- NbTaCSi [R3m]: SevenNet-l3i5 (machine-learned potential) lowest zone-centre optic mode frequency (negative when imaginary) 138.9 cm^-1
- H2CdGeO4 [Pm, No. 6]: DFT (r2SCAN) calculated minimum direct energy gap 2.099 eV
- Cd2ZnTe3 [P3m1, No. 156], P3m1 order with 17% unlike pairs: DFT (r2SCAN) calculated band gap 1.12 eV
- Zr3Mn3Sn2 [P-6m2], on the lattice of Ti3Mn3Sn2: DFT-PBE N(E) within ~0.2 eV of EF 1.069 states/eV per atom, spin polarization P close to the Fermi level -4.36 %, largest on-site spin moment 2.325 μ_B